First-principles data

formula	system	method	remark	shortest C-Ti bond length between adsorbate and surface [Å]	shortest Co-Ti bond length between adsorbate and surface [Å]	shortest H-Ti bond length between adsorbate and surface [Å]	maximum change in Co–C bond length upon adsorption [Å]	largest change in C-C bond length on adsorption [Å]	maximum change in C–H bond length upon adsorption [Å]
CoCp2 adsorbed on bare TiN(111), ending in Ti	coverage 1.08 per nm², intact	r2SCAN+rVV10	partly dissociated, with a bond stretched by over 18%; may include a change of the slab's magnetic state; the slab's magnetism is unchecked; the slab's magnetism is probably much exaggerated	1.98	2.28	2.08	1.912	0.146	0.050